DFT results

Q: What does PET-OMat-S (machine-learned potential) give for CaPt4Ag (F-43m) (remark: without LO-TO splitting)?
A: The top zone-centre optical mode is 229 cm-1.

Task: estimate the DFT (PBEsol) result for Rh2ZnAuBi8 (I4/mmm).
Answer: C33 118.4 GPa, C44 14.62 GPa, Poisson's ratio ν_H in the Hill approximation 0.373, longitudinal wave speed c_L in a polycrystal 3.102 km/s, transverse elastic wave velocity in the polycrystal 1.394 km/s and θ_D^el 158.0 K

Q: What does DFT (PBEsol) give for SnSi5CGe5 (P3m1)?
A: The formation energy from the elements is 0.25 eV atom⁻¹.

Q: What does HSE06 hybrid DFT give for InAl3N2P2 (P3m1)?
A: The calculated minimum direct energy gap is 0.406 eV.

Task: estimate the rev-vdW-DF2 result for TiMo3Se2Te6 (P3m1) (ε_biax = -0.5% in the (0001) plane).
Answer: calculated VBM–CBM gap 0.00 eV

Task: estimate the r2SCAN+D3(BJ) result for Tl2O (R-3m) (+0.75% strain applied along the [11-20] axis).
Answer: calculated VBM–CBM gap 0.82 eV

Task: estimate the r2SCAN+D3(BJ) result for C6H8Cl6Cu2N4 (P-1) (-2.4% biaxial strain in (001), no Poisson relaxation) (remark: not the ground state; doubtful).
Answer: electron band mass 2.82 m0

Q: What does PET-MAD-S 1.6+D3(BJ) (machine-learned potential) give for InGa2Al3P6 (R3)?
A: The volume is 20.9 Å³/atom.

Q: What does vdW-DF-cx give for Ru2B3 (P63/mmc) (under 10 GPa)?
A: The density of states within about 0.2 eV of the Fermi energy is 0.198 states/eV per atom.

Task: estimate the MACE-MPA-0 (machine-learned potential) result for Hf2Nb2Ge3 (R-3m).
Answer: formation energy from the elements -0.31 eV atom⁻¹

Q: What does DFT-LDA give for ZrNb2WS8 (P3m1) (remark: doubtful: it includes the strain energy of another functional's geometry)?
A: The formation energy from the elements is -1.37 eV atom⁻¹.

Q: What does SOGGA give for Ta4P5 (I4/m) (remark: doubtful: it includes the strain energy of another functional's geometry)?
A: The formation energy from the elements is -0.57 eV atom⁻¹.